First-principles data

HSE06 gives Ga_Si in 4H-silicon carbide (space group P6_3mc, No. 186) (4H polytype, charge 0, spin 1/2, on the hexagonal site of Si, about C1 symmetry, nucleus: C with 4 Si at 1.89 to 1.91 Å, 2.98 Å from the atom with the most spin) an isotropic ¹³C hyperfine coupling a of 7.67 MHz, an axial ¹³C hyperfine coupling b (A∥ = a + 2b) of 9.32 MHz, a net spin on the atom (in its Voronoi cell) of 0.083 electrons, a net s spin on the atom (in its PAW sphere) of 0.003 electrons and a net p spin on the atom (in its PAW sphere) of 0.052 electrons. r2SCAN on HSE06 geometries gives V_C–V_C in cubic C (carbon) (space group Fd-3m, No. 227) (charge 0, spin 1, about C2 symmetry, nucleus: C with 3 C at 1.49 to 1.51 Å, 2.73 Å from the atom with the most spin, mean of 2 alike) (remark: the ground state is unsure; may be spin-contaminated; in a test radical the isotropic part was over 25% off the all-electron value) an isotropic ¹³C hyperfine coupling a of 118 MHz and an axial ¹³C hyperfine coupling b (A∥ = a + 2b) of 28.2 MHz.